Computed values

Calculations on free holes in Zr3GeO8 (I-42m, no. 121) with r²SCAN with spin–orbit coupling yield a (S²σ/τ)_max at T = 300 K of 23 ×10¹⁰ W/(m K² s), a (S²σ/τ)_max at T = 600 K of 41 ×10¹⁰ W/(m K² s) and a (S²σ/τ)_max at T = 900 K of 44 ×10¹⁰ W/(m K² s).

Calculations on free holes in AgInF4 (P2_1/c, no. 14) with r²SCAN with spin–orbit coupling (remark: The undoped crystal's own electrons and holes change the coefficient by 10 μV/K or more up to 10¹⁸ per cm³ at 900 K, and the second set's often at heavier doping and lower temperature too. Those values hang on the gap, and on giving electrons and holes the same relaxation time. r2SCAN usually makes a gap too narrow. HSE06 gives these bands a gap of 2.61 eV; The holes are so heavy that they may hop rather than move in bands, which the calculation assumes) yield a (S²σ/τ)_max at T = 300 K of 8.5 ×10¹⁰ W/(m K² s), a (S²σ/τ)_max at T = 600 K of 12 ×10¹⁰ W/(m K² s) and a (S²σ/τ)_max at T = 900 K of 12 ×10¹⁰ W/(m K² s).